Computed values

We ran r2SCAN + spin-orbit coupling on CuAu-type NbIr (after r2SCAN structural relaxation) (remark: the lattice has imaginary phonons at 295 K in one or more functionals) and found that its ρ₀λ product along a (constant mean free path approximation) is 5.83 ×10⁻¹⁶ Ω m², its ρ₀λ product along c (constant mean free path approximation) is 6.49 ×10⁻¹⁶ Ω m² and its resistivity × mean free path (constant MFP, based on direction-averaged conductivity) is 6.04 ×10⁻¹⁶ Ω m².
We ran r2SCAN + spin-orbit coupling on MoAl5 in P6_322 (after r2SCAN structural relaxation) and found that its ρ₀λ product along a (constant mean free path approximation) is 23.9 ×10⁻¹⁶ Ω m², its ρ₀λ product along c (constant mean free path approximation) is 29.4 ×10⁻¹⁶ Ω m² and its resistivity × mean free path (constant MFP, based on direction-averaged conductivity) is 25.5 ×10⁻¹⁶ Ω m².
We ran DFT-r2SCAN on La5Ni6In11 in Cmmm (r2SCAN-optimized geometry with lattice parameters c < a < b) and found that its ρ₀λ product along a (constant mean free path approximation) is 76.4 ×10⁻¹⁶ Ω m², its ρλ along the b axis at constant λ is 83.5 ×10⁻¹⁶ Ω m², its ρ₀λ product along c (constant mean free path approximation) is 22.5 ×10⁻¹⁶ Ω m² and its resistivity × mean free path (constant MFP, based on direction-averaged conductivity) is 43.1 ×10⁻¹⁶ Ω m².
We ran DFT-r2SCAN on Zr3O in R32 (r2SCAN structure) and found that its ρ₀λ product along a (constant mean free path approximation) is 58.6 ×10⁻¹⁶ Ω m², its ρ₀λ product along c (constant mean free path approximation) is 26.9 ×10⁻¹⁶ Ω m² and its resistivity × mean free path (constant MFP, based on direction-averaged conductivity) is 42.1 ×10⁻¹⁶ Ω m².
We ran r2SCAN + spin-orbit coupling on Mg3Ru2 in P4_132 (after r2SCAN structural relaxation) and found that its ρλ at constant λ is 32.1 ×10⁻¹⁶ Ω m².
We ran DFT-r2SCAN on La2Ni3 in Cmce (r2SCAN structure, axes a < c < b) and found that its ρ₀λ product along a (constant mean free path approximation) is 15.8 ×10⁻¹⁶ Ω m², its ρλ along the b axis at constant λ is 17.6 ×10⁻¹⁶ Ω m², its ρ₀λ product along c (constant mean free path approximation) is 16.1 ×10⁻¹⁶ Ω m² and its resistivity × mean free path (constant MFP, based on direction-averaged conductivity) is 16.4 ×10⁻¹⁶ Ω m².
When body-centered cubic K (after r2SCAN structural relaxation) is calculated with DFT-PBEsol, the ρλ at constant λ is 22.9 ×10⁻¹⁶ Ω m².
We ran r2SCAN + spin-orbit coupling on HfNi2Si2 in I4/mmm (remark: not checked against measurements) and found that its ρ₀λ product along a (constant mean free path approximation) is 11.9 ×10⁻¹⁶ Ω m², its ρ₀λ product along c (constant mean free path approximation) is 7.24 ×10⁻¹⁶ Ω m² and its direction-averaged ρ₀λ product (constant mean free path approximation) is 9.80 ×10⁻¹⁶ Ω m².